We ran r²SCAN on rhombohedral FrYSe2 (space group R-3m) and found that its ΔH_f is -1.99 eV per atom.